Simulation summary

1. gaseous Si(vinyl)F2, name: difluoro(vinyl)silicon: ωB97X-D3(BJ) distance from the silicon centre to a ligand carbon atom 1.852 Å, distance from the silicon centre to a ligand fluorine atom 1.602 Å, narrowest C–Si–F angle 108 °, ∠(C–Si–F)_max 110 °, F–Si–F angle 107 °
2. product complex of the gas-phase ligand exchange Ni(CH2CHCH2)Cp + SiH2Cl2 → NiHCp + SiHCl2CH2CHCH2, calculated as a singlet: ωB97X-D3(BJ) separation of the silicon and carbon atoms between which the reaction forms a bond 1.86 Å, Mayer bond order of the new Si–C bond made by the reaction 1.08
3. intermediate in the aqueous cleavage of the Si-C bond of Si(OH)3-CH2Cl (a cluster model of a low-k film, as made or after a plasma) by water, 3 further explicit waters, in pure water, associative path; at this point: adduct: B3LYP-D4/C-PCM d(Si–C) for the bond to the leaving group 1.900 Å
4. gas-phase proton-transfer reaction SiCl(CH3)3 + HCl → SiCl2(CH3)2 + CH4: ωB97X-D3(BJ) Si–C interatomic distance for the bond that reacts in the first reactant 1.86 Å, MBO of the reacting Si–C bond in reactant 1 1.15, Hirshfeld atomic charge on silicon in reactant 1 0.39 e, length of the reacting H–Cl bond in the second reactant 1.28 Å, Mayer bond order of the second reactant's reacting hydrogen–chlorine bond 0.99
5. first transition state in the aqueous cleavage of the Si-C bond of Si(CH3)2(OH)-CH3 (a cluster model of a low-k organosilicate) by acid hydrolysis with H3O⁺, 3 further explicit waters, etchant at 1 mol/L, dissociative path; at this point: Si-C breaks and 2 H transfers: B3LYP-D4/C-PCM d(Si–C) for the bond to the leaving group 2.019 Å, magnitude of the imaginary frequency ν‡ 898 cm^-1
6. transition state in the aqueous cleavage of the Si-C bond of Si(CH3)2(OH)-CH3 (a cluster model of a low-k organosilicate) by OH⁻, 3 further explicit waters, etchant at 1 mol/L, direct path with no adduct; at this point: Si-O forms, Si-C breaks and H transfer: B3LYP-D4/C-PCM d(Si–C) for the bond to the leaving group 2.598 Å, magnitude of the imaginary frequency ν‡ 392 cm^-1, length of the forming Si–O bond 1.717 Å, bond angle between the attacking and departing groups 75 °
7. gaseous Si(iPr)Cl2⁻, singlet, anion of: dichloro(isopropyl)silicon: ωB97X-D3(BJ) distance from the silicon centre to a ligand carbon atom 1.941 Å, distance from the silicon centre to a ligand chlorine atom 2.215 Å, angle C-Si-Cl 96 °, Cl–Si–Cl angle 98 °
8. transition state of the gas-phase reaction CoCp(CO)2 + SiCl(OSiH3)3 → CoCl(CO)2 + Si(OSiH3)3(cyclo[CHCHCHCHCH]), singlet path; second reactant: a molecular model of a chloride; surface modeled: silica: ωB97X-D3(BJ) length of the forming Si–C bond 1.98 Å, BO_Mayer(Si–C) of the forming bond 0.79